MVS run on LiLuC2O6 in R-3, Ti substituting for Lu, 1 in 4 finished: net μ_spin per cell = 0.996 Bohr magnetons, highest spin moment of any atom = 0.898 Bohr magnetons
rVV10 run on rubidium indium iodide (RbIn4I5) in I4/m, No. 87, (110)-oriented surface, film thickness 7.7 Å finished: conduction band minimum below the vacuum level = 3.00 eV
HSE06 run on (010)-oriented CdZn3Se2Te2 surface in Cm, No. 8, film thickness 4.2 Å finished: surface formation energy = 0.20 J m⁻²
PET-OMAD-S+D3(BJ) (machine-learned potential) run on hafnium zirconium selenide (Hf4ZrSe10) in C2/m, No. 12, 2D form, 1 monolayer finished: ΔEf = -1.13 eV per atom
r2SCAN run on BaPtZn3 intermetallic in I4mm, No. 107 finished: cell length a = 4.486 Å, unit-cell parameter c = 10.61 Å
r2SCAN run on NiIn3 intermetallic in P4_2/mnm, No. 136 finished: ΔEf = -0.10 eV per atom
PET-OMAD-S (machine-learned potential) run on Sc2HfGe2 in P4/mbm finished: elastic stiffness constant C44 = 73.41 GPa, Poisson's ratio (Hill) = 0.233, longitudinal wave velocity of the polycrystalline aggregate = 4.943 km/s, polycrystalline transverse sound velocity = 2.915 km/s, Debye temperature derived from elastic moduli = 360.1 K
MACE-MPA-0 (machine-learned potential) run on RhNiCu4 intermetallic in P4/mmm, No. 123 finished: frequency of the lowest Γ-point optical mode (negative values denote imaginary frequencies) = 81.29 cm-1
SG4 run on MgCu2In intermetallic in P6_3/mmc, No. 194, substitutional Ni on the Cu site, site fraction 1/12 finished: density of electronic states g(E) within roughly 0.4 eV on either side of the Fermi level = 0.313 states/eV per atom
MACE-MPA-0 (machine-learned potential) run on AcOH in R-3m, No. 166 finished: V/N = 18.2 Å3/atom
HSE06 run on Ge10Si5C in Pm, No. 6, substitutional Al on the Ge site (site 3 of 10), site fraction 1/20 finished: density of electronic states g(E) within roughly 0.4 eV on either side of the Fermi level = 0.086 states/eV per atom
r2SCAN run on strontium scandium telluride (SrSc2Te4) in P2_1/m, No. 11, substitutional Ag on the Sr site, site fraction 1/4 finished: cell length a = 4.221 Å, b lattice parameter = 14.76 Å, unit-cell parameter c = 7.290 Å, average bond length at the dopant site (6 nearest neighbors) = 3.125 Å, relative change in volume per atom = -0.521 %